{"compound": "adsorbate-free Co (0001) facet", "system": "surface Co atom (bonded to 9 Co, and to C and O of the adsorbate; level with the adsorbate-free surface's top heavy atom) beside intact adsorbed CF3COOH, coverage 1.19 per nm²", "method": "PBEsol ΔSCF on r2SCAN+rVV10 geometries", "remark": "its lab check passed, but had no case like this; about the mean of a spin-split line", "binding energy offset of the cobalt 2p3/2 photoemission peak from the substrate's own peak [eV]": -0.01}
{"compound": "gaseous VCp2", "system": "name: bis(cyclopentadienyl)vanadium", "method": "binary-encounter-Bethe (BEB) theory on Hartree-Fock orbitals with an ωB97M-V threshold", "remark": "not checked against measurements", "Maxwellian EII rate coefficient at kT_e = 2 eV [m³/s]": 1.4e-15, "Maxwellian EII rate coefficient at kT_e = 3 eV [m³/s]": 8.3e-15}
{"compound": "SiH3N(C(CH3)(NCH(CH3)2))(CH(CH3)2) adsorbed on Cu(111)", "method": "optB88-vdW//rev-vdW-DF2", "remark": "the same calculation in rev-vdW-DF2 missed its lab check on binding energies; a lower, chelated state may have been missed", "harmonic Gibbs free energy of adsorption at 10 Pa and 200 °C [eV]": 0.57, "harmonic Gibbs free energy of adsorption at 10 Pa and 300 °C [eV]": 0.88, "harmonic Gibbs free energy of adsorption at 10 Pa and 400 °C [eV]": 1.19}
{"compound": "ionization of [Cu(CH2N5)2(H2O)3] in water to its conjugate base [Cu(CH2N5)2(OH)(H2O)2]⁻ and H⁺", "system": "ligand, in any protonation state: 5-aminotetrazolate", "method": "LC-ωPBE-D3(BJ)/SMD//B3LYP-D4 with no outer waters and a literature proton hydration energy", "remark": "the same calculation in ωB97M-V/SMD missed its lab check; the method's mean absolute error on like measurements is 4.1 log units", "pK_a at 25 °C": 9.5}
{"compound": "amorphous GaZnO_x (Ga/Zn = 2/1)", "system": "Ga atom (bonded to 4 O; 3.37 Å from the defect) at an O vacancy holding one H (charge +1; as H on metal; the missing O was bonded to 2 Ga and 1 Zn; nearest metals Zn at 1.9 Å, Ga at 2.0 Å, Ga at 2.5 Å, Ga at 3.1 Å and Ga at 3.2 Å)", "method": "r2SCAN meta-GGA", "remark": "not checked against measurements; a learned potential made the glass; without the cell's charged background, about 0.2 eV higher per unit of positive charge; with the core hole its sign may differ", "Ga 1s BE shift (initial state only) vs. mean Ga BE of the defect-free film [eV]": 0.06, "initial-state chemical shift of the Ga 1s XPS binding energy from the same atom's defect-free value [eV]": 0.02}
{"compound": "Co(CH2CHCH2)(CO)3_ads → Co(CO)3_ads + CH2CHCH2_ads on the Co/Si-terminated (100) face of CoSi (areal density of preadsorbed Si = 14.1 nm⁻²)", "system": "1.56 nm² cell", "method": "optB88-vdW//rev-vdW-DF2", "remark": "the same calculation in rev-vdW-DF2 missed its lab check on clean surfaces' barriers; the barrier may be far too high, as the path may not begin at the reactant's lowest pose; the surface itself rearranges; DFT didn't follow the whole path; it binds differently on the clean surface", "TS energy shift, covered minus clean surface, gas-referenced [eV]": 0.89}
{"compound": "amorphous GaZnO_x (Ga/Zn = 5/1)", "system": "Zn atom (bonded to 4 O; 2.78 Å from the defect) at an O vacancy holding one H (charge +1; as H on metal; the missing O was bonded to 3 Ga; nearest metals Ga at 1.8 Å, Ga at 1.8 Å, Ga at 2.0 Å, Zn at 2.9 Å and Ga at 3.0 Å)", "method": "r2SCAN meta-GGA", "remark": "such values missed their lab check; a learned potential made the glass; the sign means little, as η is near 1", "nuclear quadrupole coupling constant C_Q of ⁶⁷Zn [MHz]": -11.9, "electric-field-gradient (EFG) asymmetry η": 0.96}
{"compound": "amorphous InGaO_x (In/Ga = 1/1)", "system": "O atom (neighbours Ga at 1.84 Å (which has 4 O), In at 2.03 Å (6 O), In at 2.08 Å (5 O); 2.5 Å from the defect) at interstitial H (charge -1; as H on metal; nearest metals In at 1.8 Å, In at 2.2 Å, In at 2.5 Å, Ga at 3.0 Å and Ga at 3.2 Å)", "method": "r2SCAN meta-GGA", "remark": "not checked against measurements; a learned potential made the glass; usually not the lowest form at this charge; without the cell's charged background, about 0.2 eV higher per unit of positive charge; with the core hole its sign may differ", "O 1s BE shift (initial state only) vs. mean O BE of the defect-free film [eV]": -0.01, "initial-state chemical shift of the O 1s XPS binding energy from the same atom's defect-free value [eV]": -0.64}
{"compound": "O diffusion along the coincidence interface of Rh(111) with N-terminated wurtzite AlN(000-1)", "system": "matched at 4:3 surface cells, rotated by 30°, AlN strained by -0.1% and -0.1%", "method": "DFT (PBEsol)", "remark": "the same calculation in r2SCAN missed its lab check; an idealized interface; metastable, as the host can rebuild around the defect", "segregation energy from the Rh lattice interior, most stable bulk site as reference (negative = stable segregation) [eV]": -1.37}
{"compound": "free-standing 6-cation-layer (0001) slab of hexagonal P-3m1 La2O3", "system": "indexed on a 3.9 × 3.9 × 6.1 Å cell, 2×2 cell, bare, doped with 1 Sc for La per 53 Å² cell, dopants in the outermost cation layer", "method": "PBEsol on r2SCAN+rVV10 geometries", "remark": "not checked against measurements; includes a lasting rearrangement of the host", "solution energy (taking up bixbyite Sc2O3 and giving off hexagonal La2O3) [eV per Sc]": 0.842, "doping-induced shift of the dopant-side vacuum level relative to the far-side vacuum level [eV]": -1.51}
{"compound": "the reaction H2* → 2 H* on Ir(111) precovered with 2.5 Me-amd per nm²", "system": "1.61 nm² cell, Me-amd: N,N'-dimethylacetamidinate", "method": "rev-vdW-DF2", "remark": "not checked against measurements", "energy change of the surface reaction, each species adsorbed on its own [eV]": -0.87}
{"compound": "atomic C on the stepped Ru(10-15) surface", "system": "1.0 C atoms/nm², most stable site", "method": "r2SCAN+rVV10 on rescaled rev-vdW-DF2 geometries", "remark": "the same calculation in rev-vdW-DF2 missed its lab check on pure metals", "C adsorption energy relative to gas-phase CH4 − 2 H2 (negative = exothermic) [eV]": 1.14}
{"compound": "hydroxylated m-ZrO2(-111) slab carrying 4.5 bridging OH groups per square nanometre", "system": "reaction O-H* + Zr(NEt2)4 → O-Zr(NEt2)3* + HNEt2 (first ligand exchange), 1.33 nm² cell", "method": "r2SCAN+rVV10", "ZPE contribution to E_a (from the adsorbed state) [eV]": -0.10, "ZPE correction to the TS energy (relative to separated reactants) [eV]": -0.11, "ΔE_ZPE of reaction, separated products minus separated reactants [eV]": 0.01}
{"compound": "Ga DB (3 N back-bonds) with Mg on the Ga site, Si3N4 on polar GaN, near-interface", "system": "0.6 Å into the GaN from interface 1, the Ga face, (0001), of GaN against Si3N4", "method": "HISS", "remark": "one site in one model; a hybrid's energy for a metal is a doubtful reference; not checked against measurements", "passivation reaction energy (negative if exothermic) exchanging atoms with hcp Mg and α-Ga (Fermi level at mid-gap of GaN) [eV]": -0.77}
{"compound": "4H-SiC", "system": "Mg_Si–As_Si complex, in its lowest form at each charge", "method": "r2SCAN meta-GGA", "remark": "not checked against measurements", "(0/−) CTL above the VBM [eV]": 0.58, "rate of change with pressure of E_T − E_V for the (0/-1) level [meV/GPa]": 1, "pressure coefficient of E_C − ε(0/-1) [meV/GPa]": 1}
{"compound": "hexagonal WC", "space_group": "P-6m2", "system": "bound Ar–vacancy pair, with the vacancy on the W site,, Ar next to 6 C and 7 W", "method": "r2SCAN+rVV10 on rescaled r2SCAN geometries", "remark": "not checked against measurements; the small cell strains the interstitial, raising its energy", "interstitial Ar–vacancy binding energy without zero-point correction (positive = attractive) [eV]": 9.14, "Ar–vacancy binding energy (relative to interstitial Ar, positive for attraction, with r2SCAN ZPE correction) [eV]": 9.16}
{"compound": "GaAl3P4", "space_group": "P-43m", "system": "Ru on Ga's site, an ordered alloy", "method": "DD-RSH-CAM", "remark": "less sure for a partly filled d or f shell", "(+/0) CTL above the VBM [eV]": 1.07, "(+/0) CTL below the CBM [eV]": 1.39, "(0/−) CTL above the VBM [eV]": 1.75, "(0/−) CTL below the CBM [eV]": 0.71}
{"compound": "tetragonal Ru2Al3", "space_group": "I4/mmm", "system": "freestanding 1.09-nm-diameter nanowire oriented along the [110] direction, 30 atoms per repeat, as Al18Ru12, 300 K, current along the wire", "method": "PBEsol + non-self-consistent spin-orbit coupling on rescaled r2SCAN geometries", "remark": "not checked against measurements; functionals differ widely on its moments; its moments gain little, and may vanish with more k-points", "ballistic conductance [G₀]": 4.96, "ballistic conductance normalised to cross-sectional area [×10¹⁵ S/m²]": 0.414, "ballistic conductance per unit area relative to bulk": 0.811, "relative conductivity σ/σ_bulk (constant-τ approximation, same τ for both)": 0.359}
{"compound": "bare W(110)", "system": "band of the skeletal bend at C bonded to two C, N and two W (mixed with the symmetric W-C stretch of C bonded to two C, N and two W; the 3rd highest in wavenumber of 3 such; one mode per cell) at the reacting site after the step aniline → NHPh* + H* (aniline dissociates at a bond to H), 1.1 nm² cell", "method": "r2SCAN+rVV10", "remark": "such values missed their lab check in r2SCAN+rVV10; the product may have lower forms", "harmonic vibrational frequency [1/cm]": 351, "ν̃_harm with H replaced by ²H [1/cm]": 341}
{"compound": "SiHCl3* → SiCl3* + H* step on Si-terminated Mo3Si(110) at a PF3 precoverage of 3.7 nm⁻²", "system": "1.35 nm² cell", "method": "RPBE//rev-vdW-DF2", "remark": "the reactant is unbound in this method, so this means little", "activation energy (E_a) relative to the adsorbed reactant state [eV]": 0.85}
{"compound": "oxidative attack of peracetic acid on the Si–Ge bond of SiF3–Ge(SiH3)3 (a cluster mimicking SiGe) in aqueous medium", "system": "3 further explicit waters, etchant at 1 mol/L, multistep oxidation", "method": "ωB97M-V/C-PCM//B3LYP-D4", "remark": "this method missed its lab check; ωB97M-V's barriers for Ge and SiGe are far above those from measured etch rates", "overall free-energy barrier ΔG‡ (25 °C, largest climb from the reactants or any earlier minimum) [kJ mol⁻¹]": 63.5, "log10 of the Eyring rate constant per bond (s⁻¹) at 25 °C and 1 M etchant": 1.7}
{"compound": "one Pb atom on free-standing monolayer 1H-MoS2 with a vacancy of one Mo and three of its S neighbours (cut from the upper face)", "system": "where it lands from above", "method": "r2SCAN+rVV10", "shortest Pb–S interatomic distance [Å]": 2.95}
{"compound": "second transition state in the aqueous cleavage of the Sn-O bond of Sn(CH3)2(OH)-OSn(OH)2CH3 (a cluster model of a tin-oxo resist) by HF", "system": "3 further explicit waters, etchant at 1 mol/L, a path on which the metal first binds the new group; at this point: 2 H transfers", "method": "ωB97M-V/SMD//B3LYP-D4", "WBI(Sn–O_leaving)": 0.55, "IAO partial charge of the central Sn [e]": 1.76, "IAO partial charge of the leaving oxygen atom [e]": -0.92}
{"compound": "ZB InP", "system": "In_P, charge 0, spin 1, about C3v symmetry", "method": "PBEsol on HSE06 geometries", "spin population summed over all In atoms [electrons]": 1.17, "spin population summed over all P atoms [electrons]": 0.83}
{"compound": "monoclinic As2Se3", "space_group": "P21/c", "system": "Re on As's site, on the 4e site with 3 Se neighbours at a mean 2.43 Å", "method": "G0W0@r2SCAN + r2SCAN+rVV10 relaxation energies", "remark": "a lower state may be missing; spin-orbit coupling matters here, and is left out; less sure for a partly filled d or f shell; a charge may not be stable; not converged with the cell's size; not checked against measurements", "(−/2−) CTL above the VBM [eV]": 2.06}
{"compound": "displacement of 2 H2O from aqueous [Au(C2H8NO)(OH)(H2O)2]³⁺ by one C2H7NO to form [Au(C2H7NO)2(H2O)]³⁺", "system": "ligand, in any protonation state: ethanolamine", "method": "r2SCAN-D4/SMD//B3LYP-D4 with no outer waters", "remark": "the same calculation in ωB97M-V/SMD missed its lab check; the method's mean absolute error on like measurements is 10.1 log units; a structure keeps a stray imaginary mode", "log stability constant (log₁₀ K) at 25 °C": 19.4}
{"compound": "amorphous In-Ga oxide (In:Ga = 2:1)", "system": "O atom (neighbours Ga at 1.86 Å (which has 3 O), In at 2.06 Å (5 O), In at 2.11 Å (5 O); 2.39 Å from the defect) at an O vacancy (charge 0; the missing O was bonded to 2 In and 1 Ga; nearest metals Ga at 1.6 Å, In at 1.9 Å, In at 2.6 Å, Ga at 3.1 Å and In at 3.6 Å)", "method": "r2SCAN with a full core hole", "remark": "such values missed their lab check; a learned potential made the glass", "O K-edge NEXAFS onset shift referenced to the same atom without the defect [eV]": -0.45, "O K-edge XANES centroid shift (same atom, with defect minus without) [eV]": -0.11}
{"compound": "SrTiO3–SrZrO3 perovskite superlattice with (001) orientation", "system": "3 and 1 cation planes in turn, stress-free, space group Pc, pseudocubic axes a ≤ b", "method": "DFT (PBEsol)", "remark": "not checked against measurements; the cell is polar, so this may be a frozen ferroelectric's response; omits the quantum motion that keeps real SrTiO3 non-polar", "ionic polarization calculated from formal charges [μC cm⁻²]": 16.4}
{"compound": "exchange reaction NbH3F2(g) + SiH4(g) → NbH4F(g) + SiH3F(g)", "method": "ωB97X-D3(BJ)", "298 K reaction entropy at 1 bar [J/(mol K)]": 24.3, "reaction zero-point energy change ΔE_ZPE [kJ mol⁻¹]": -3.3}
{"compound": "In-Ga-Zn oxide (amorphous, 5:1:3 metal atomic ratio)", "system": "random atom, defect-free", "method": "LAK ΔSCF on r2SCAN geometries", "remark": "not checked against measurements; a learned potential made the glass", "Zn 2p core-level binding energy shift relative to the Zn average in the defect-free film (maximum over 12 sites) [eV]": 0.58, "site-to-site variation (1σ) in the Zn 2p core-level shift across 12 sites [eV]": 0.25, "mean Zn 2p core-level binding-energy shift over the 9 sites bonded to 4 O (relative to the Zn mean in the defect-free film) [eV]": -0.05, "mean Zn 2p core-level binding-energy shift over the 3 sites bonded to 5 O (relative to the Zn mean in the defect-free film) [eV]": -0.10}
{"compound": "α-quartz SiO2", "system": "Bi_Si, charge 0, spin 1/2, about C1 symmetry, nucleus: Bi with 4 O at 2.02 to 2.11 Å, part of the defect, 2.11 Å from the atom with the most spin", "method": "HSE06 hybrid DFT", "remark": "the isotropic part lacks core polarization", "smallest-magnitude principal value of the ²⁰⁹Bi hyperfine tensor [MHz]": 22086, "second-largest-magnitude principal hyperfine constant of ²⁰⁹Bi [MHz]": 22231, "²⁰⁹Bi A_zz (principal hyperfine value of largest magnitude) [MHz]": 22351}
{"compound": "CaTiO3–CaZrO3 perovskite superlattice with (111) orientation", "system": "1 and 1 cation planes in turn, stress-free, space group P21/c, pseudocubic axes a ≤ b ≤ c", "method": "PBEsol on r2SCAN+rVV10 geometries", "remark": "this method missed its lab check", "optical relative permittivity parallel to a": 5.34, "clamped-ion permittivity along the b axis": 5.40, "clamped-ion dielectric constant in the c direction": 5.40}